formula  space group  case  functional  remark  substitution energy [eV]
Pt5Al3  Pbam  Co substituting for Pt (next to 5 Al and 7 Pt), 1 in 20  GGA-PBEsol  -  0.75
Ge2La2Pd  C2/m  Pt_Pd center, 1 in every 6 substituted  r2SCAN+rVV10  doubtful: it includes the strain energy of another functional's geometry  -0.49
Ti8C5  R-3m  Ir substituting for Ti (3-fold site), 1 in 16  GGA-PBEsol  -  0.82
InSe  Pmmn  Cd substituting for In (6-fold site), 1 in 12  GGA-PBEsol  -  0.15
CaRhZn  C2/m  Ga substituting for Zn, 1 in 12  SevenNet-l3i5 (machine-learned potential)  -  -0.49
Mg3Se4Sn  I-42m  Cu_Sn center, 1 in every 5 substituted  GGA-PBEsol  -  -0.02
Zn2Mo3O8  P63mc  Sn substituting for Zn (4-fold site), 1 in 4  r2SCAN+rVV10  doubtful: this method may have relaxed the cell to another structure than the given one  2.47
Al3Au2Hf2RhZr  Amm2  Ta_Zr center, 1 in every 4 substituted  r2SCAN meta-GGA  -  1.46
silver aluminum oxide (AgAlO2)  Pna2_1  In_Ag center, 1 in every 8 substituted  MS1  doubtful: it includes the strain energy of another functional's geometry  -0.65
4Ha-niobium diselenide  -  W_Nb center (site 3 of 3), 1 in every 12 substituted  PET-MAD-S 1.6 (machine-learned potential)  doubtful: it includes the strain energy of another functional's geometry  1.14
zincblende Si0.5Ge0.5  F-43m  Se_Ge center, 1 in every 27 substituted  HSE06 hybrid DFT  doubtful: it includes the strain energy of another functional's geometry  1.61
WAlO4  Cmmm  Sc substituting for W, 1 in 4  r2SCAN meta-GGA  -  -3.54
NaP2S6Sc  Fdd2  Mg_Sc center, 1 in every 4 substituted  MACE-MPA-0 (machine-learned potential)  -  2.21
Cu2HgSiSTe3  Cm  Sb substituting for Te (site 1 of 2), 1 in 12  PET-OMat-S+D3(BJ) (machine-learned potential)  -  0.65
double perovskite GeLa2MgO6  -  Cr_Ge center, 1 in every 4 substituted  GAM  -  0.36
Ge2MgRh2Sr  P4mm  Sn_Ge center (site 1 of 2), 1 in every 8 substituted  r2SCAN+SOC  -  0.29
α-mercuric sulfide  -  Pd_Hg center, 1 in every 12 substituted  GGA-PBEsol  doubtful: it includes the strain energy of another functional's geometry  0.60
Br9CsHf2  P2/c  Se_Br center (site 2 of 5), 1 in every 36 substituted  vdW-DF-cx  doubtful: it includes the strain energy of another functional's geometry  2.85
Mg4N8Ta3Ti  R-3m  C_N center (next to 3 Mg, 2 Ta and 1 Ti), 1 in every 16 substituted  SevenNet-0 (machine-learned potential)  -  1.64
Ba2CuO3  Immm  Re_Cu center, 1 in every 5 substituted  BEEF-vdW  doubtful: it includes the strain energy of another functional's geometry  -0.80
Ni3PtSi4  P2_1/m  Sn_Si center (next to 6 Ni and 2 Si), 1 in every 16 substituted  SevenNet-l3i5 (machine-learned potential)  -  0.91
FeMnO7Sr3  I4mm  N_O center (next to 1 Fe and 1 Mn), 1 in every 28 substituted  r2SCAN meta-GGA  -  4.58
rocksalt hafnium mononitride  Fm-3m  Zn_Hf center, 1 in every 16 substituted  GGA-PBEsol  doubtful  3.70
GeHf2  I4/mcm  Ba_Hf center, 1 in every 16 substituted  PET-OMat-S (machine-learned potential)  -  3.91